{"formula": "B2CN2", "sg": "Pmn21", "xc": "HSE06", "theoretical least direct gap [eV]": 5.18, "density [g/cm³]": 3.54, "energy above competing phases [meV/atom]": 130}
{"formula": "Li6Os8Rh7", "sg": "P-3m1", "xc": "a learned potential, on a structure that the potential relaxed and DFT didn't", "volume by a learned potential, on a structure that it relaxed and DFT didn't [Å³ per atom]": 13.60, "formation energy by a learned potential, on a structure that it relaxed and DFT didn't [eV per atom]": -0.039, "energy above rivals by a learned potential, on a structure that it relaxed and DFT didn't [meV per atom]": 33}
{"formula": "Ni5Ti3O12", "sg": "R3", "case": "gap: HSE06, wavelength: 589, thickness: 200", "xc": "r2SCAN+U with independent particles and HSE06's gap", "spread of the onset of absorption between polarisations [eV]": 0.00, "absorption coefficient at 589 nm [per μm]": 22.29, "limiting solar efficiency of a film 200 nm thick [%]": 22.2, "electronic permittivity by independent particles": 6.82}
{"formula": "Sc7B8O3", "sg": "R-3m", "xc": "r²SCAN", "shear modulus [GPa]": 173, "Young's modulus [GPa]": 400}
{"formula": "MgTi2N3", "sg": "P-3m1", "xc": "Meep, on r2SCAN", "wire-grid extinction ratio at 248 nm [dB]": 51.6, "wire-grid transmittance at 248 nm [%]": 41}
{"formula": "Ag2Ni3Mn3FePt(AsO4)2(PO4)4", "sg": "P1", "xc": "r2SCAN+U", "magnetic moment [μB/atom]": 0.0}
{"formula": "Ca2PbZr3O9", "sg": "Pnma", "xc": "r²SCAN", "bulk modulus [GPa]": 163}
{"formula": "NiTaN2", "sg": "C2/m", "xc": "r²SCAN", "remark": "the magnetic order is undecided", "largest atomic moment [μB]": 0.89, "magnetisation [T]": 0.00, "size of the spin polarisation at Fermi level [%]": 0.00, "lead of parallel spins over the best other order [meV per magnetic atom]": -1}
{"formula": "FeW2O6", "sg": "P-1", "xc": "r2SCAN+U", "shear modulus [GPa]": 91, "Young's modulus [GPa]": 236}
{"formula": "LaNb3S6", "sg": "P6322", "xc": "HSE06", "theoretical band gap [eV]": 1.2}
{"formula": "Li6SnGe", "sg": "P4/mmm", "xc": "PBEsol", "density [g/cm³]": 3.05, "energy above competing phases [meV/atom]": 21, "states at Fermi level [per eV per atom]": 0.32}
{"formula": "Co3P (tricobalt phosphide)", "sg": "P4/nmm", "xc": "PBEsol", "shear modulus [GPa]": 115, "Young's modulus [GPa]": 298}
{"formula": "Te2S", "sg": "C2", "xc": "r²SCAN", "magnetic moment [μB/atom]": 0.0}
{"formula": "Al3Si2", "sg": "Pmma", "case": "(001) surface plane", "xc": "r²SCAN", "work function [eV]": 4.4}
{"formula": "NpB4 (neptunium tetraboride)", "sg": "P4/mbm", "xc": "r²SCAN", "magnetic moment [μB/atom]": 0.0}
{"formula": "Th3P4-type La3S4", "case": "spin-orbit: if heavy", "xc": "isotropic Eliashberg theory in r2SCAN", "superconducting temperature by isotropic Eliashberg theory [K]": 16.7, "lab value": "superconducting temperature = 8.25 K (γ, Th3P4 type, stoichiometric composition)"}
{"formula": "SrPb4Se5", "sg": "I4/m", "case": "temperature: 300", "xc": "PBEsol", "lattice thermal conductivity along c at 300 K by the Boltzmann equation in PBEsol [W/(m K)]": 1.76}
{"formula": "K3Na3Bi2", "sg": "P-4m2", "xc": "r2SCAN+rVV10", "density [g/cm³]": 3.93, "energy above competing phases [meV/atom]": 15, "cohesive energy [eV/atom]": 1.93}
{"formula": "SiTeSe", "sg": "I212121", "xc": "r2SCAN+rVV10", "formation energy [eV/atom]": -0.3}
{"formula": "Hg2GeTe4", "sg": "I-42m", "xc": "r2SCAN+rVV10", "bulk modulus [GPa]": 28}
{"formula": "ScNb7Ni2", "sg": "P4/mmm", "xc": "r²SCAN", "theoretical band gap [eV]": 0.0}
{"formula": "HfZrC2", "sg": "R-3m", "xc": "r²SCAN", "density [g/cm³]": 9.54, "energy above competing phases [meV/atom]": 2, "cohesive energy [eV/atom]": 7.86, "states at Fermi level [per eV per atom]": 0.12}
{"formula": "Na2WOF6", "sg": "Cm", "xc": "the Bethe-Salpeter equation for an X-ray absorption spectrum (on r2SCAN's bands)", "cross-section at the first peak of the O K edge by the Bethe-Salpeter equation [Mb]": 5.18}
{"formula": "RbSnSb", "sg": "P63mc", "case": "temperature: 600, bands: hse06, carriers: electrons, doping: 19", "xc": "strained cells' stresses (r2SCAN)", "longitudinal modulus, as AMSET was given it [GPa]": 43}
{"formula": "Sr6Ge5N2", "sg": "Pmmn", "case": "(010) surface", "xc": "r2SCAN+rVV10", "surface energy [J/m2]": 1.0}
{"formula": "Bi2Sb", "sg": "P-3m1", "xc": "r2SCAN+rVV10", "formation energy [eV/atom]": 0.1}
{"formula": "NiCu4Zn4", "sg": "I4/mmm", "xc": "r²SCAN", "bulk modulus [GPa]": 143}
{"formula": "K3Na2LiP18", "sg": "P1", "xc": "r²SCAN", "density [g/cm³]": 1.96, "energy above competing phases [meV/atom]": 16, "cohesive energy [eV/atom]": 3.19}
{"formula": "Zr2CI2", "sg": "P-3m1", "case": "spin-orbit: if heavy", "xc": "the Boltzmann equation for a metal (r2SCAN, scaled by Ziman's formula, with PBEsol's spin-orbit correction)", "phonon-limited resistivity at 77 K by Ziman's formula in r2SCAN, with any correction for spin-orbit coupling [μΩ cm]": 5.22}
{"formula": "Ho5In3Al", "sg": "P63/mcm", "xc": "PBEsol", "density [g/cm³]": 8.69, "states at Fermi level [per eV per atom]": 0.78}
{"formula": "Cs4Fe3AuAl3H18", "sg": "P2/m", "xc": "the Bethe-Salpeter equation (on r2SCAN's bands)", "binding energy of the lowest singlet exciton by the Bethe-Salpeter equation [eV]": 1.365, "height of the lowest singlet exciton above the lowest triplet [meV]": 436.8, "separation of the lowest singlet from the first that isn't dark [meV]": 888}
{"formula": "TaW3", "sg": "Imma", "xc": "r²SCAN", "volume [Å³/atom]": 16}